Within DD-PBE0, (O₂)_i in low-density a-InGaZnO₄ (ρ = 5.24 g cm⁻³) (site: beside a void, form at q = 0: triplet O₂, metal bonds: none on either O) (remark: a learned potential made the glass; not checked against measurements, and a related check on crystals missed; one site in one model; includes a lasting rearrangement of the glass) is found to have a transition level ε(0/2-) measured down from the CBM of 0.72 eV, a transition level ε(0/1-) measured down from the CBM of 0.88 eV and a transition level ε(1-/2-) measured down from the CBM of 0.55 eV.

cyclo[CH₂CHCHCHCHCH]* decomposition to C₆H₆* and adsorbed atomic hydrogen on the (211) surface of iridium was studied in r²SCAN+rVV10//rev-vdW-DF2 (remark: not checked against measurements), where its reaction energy for separately adsorbed reactants and products equals -0.59 eV.

Within r²SCAN + harmonic transition-state theory, interstitial fluorine (Fᵢ) diffusion in CoAl (Pm-3m, No. 221) (remark: not checked against measurements; run without spin, though r2SCAN would give the crystal moments; most of the impurity would be trapped at vacancies, so a measured diffusivity would be lower) is found to have a log10 of the diffusion coefficient in m²/s at 100 °C of -9.8, a log10 of the diffusion coefficient in m²/s at 400 °C of -8.5, a log10 of the diffusion coefficient in m²/s at 800 °C of -7.9, an activation energy for diffusion from the Arrhenius slope at 400 °C of 0.22 eV and a log₁₀ of the diffusivity prefactor in m²/s at 400 °C of -6.9.

O trapped at a vacancy of Al in PtAl₂ (Fm-3m, No. 225) (3-fold Al-coordinated O, one Pt transferred from the Pt to the Al sublattice, relative to the defect-free host, O supplied by H₂O with H₂ as by-product, Al at its elemental chemical potential) was studied in RPBE on rescaled r²SCAN geometries (remark: not checked against measurements), where its solution energy E_sol excluding zero-point energy equals 2.37 eV and its heat of solution with the ZPE correction calculated in r2SCAN equals 2.15 eV.

Cuᵢ in tetragonal PbTiO₃ (growth conditions chosen to minimise the dopant's formation energy, Cu chemical potential 0 eV referenced to the element) was studied in r²SCAN with HSE06 band edges (remark: a lower state may be missing; not checked against measurements), where its defect formation energy of the +3 charge state for EF at the valence band edge equals -1.70 eV, its defect formation energy of the +2 charge state for EF at the valence band edge equals -1.21 eV, its defect formation energy of the +1 charge state for EF at the valence band edge equals 0.43 eV and its E_form (EF at midgap) equals 1.85 eV.

Within r²SCAN+rVV10, pseudomorphic Ta on Au(111) (remark: this method missed its lab check on wetting) is found to have an incremental formation energy per atom of layer 1 vs. unstrained bulk metal (negative values indicate wetting) of 0.95 eV, a per-atom energy of added monolayer 2 with the unstrained bulk metal as zero of -0.16 eV, a per-atom energy of added monolayer 3 with the unstrained bulk metal as zero of 0.12 eV, a difference in surface energy between the 1 ML-covered and clean substrate, film atoms referenced to the bulk metal of 2.08 J/m2, a cohesive energy per atom of the first monolayer on the substrate, including film–substrate bonding, vs. free atoms (positive = bound) of 7.36 eV and an energy per atom to bury the first monolayer beneath the top substrate layer of -0.91 eV.

subsurface interstitial P under the Si-terminated MnP-type RhSi(011) surface (axes b < a < c, 1.3 P atoms/nm², most stable site 2.15 to 4.3 Å deep) was studied in rev-vdW-DF2 (remark: a whole plane shifted sideways, so it may depend on the slab's size; metastable, as a structure with a displaced host atom lies lower), where its maximum displacement of the host atoms equals 1.42 Å and its host-lattice distortion energy E_dist equals 3.93 eV.

the TaN (21-32) twin boundary (WC type) was studied in PBEsol + Landauer transport (remark: the same calculation in r2SCAN missed its lab check on pure metals' clean boundaries; sensitive to the cell, as the crystal has few channels), where its RA equals 69.2 fΩ m², its mean electron reflectance equals 74.4 % and its specific Landauer conductance (per unit area) equals 0.01075 ×10¹⁵ S/m².